Computed values

With r²SCAN, we obtain for P substituting for N (site 4 of 4) in Nb5WC2N4 in P3m1 (1 in 16) a density of states within about 0.4 eV of the Fermi energy of 0.294 states/eV per atom. With MACE-MPA-0 (machine-learned potential), we obtain for BaCoF6 in R-3m a lowest Γ-point phonon frequency excluding acoustic modes (imaginary reported as negative) of 72.04 cm^-1. With HSE, we obtain for neutral antisite Ni on the P sublattice in MnNi5P in P4/mmm, tetragonal (relative to the pure elements, supercell of 28 atoms) (remark: doubtful: it includes the strain energy of another functional's geometry) an E_form of 3.56 eV. With HSE, we obtain for the (11-20) surface of InAuCuBi in P3m1, trigonal (8.7 Å thin film) (remark: doubtful: it includes the strain energy of another functional's geometry) an E_surf of 0.69 J/m2.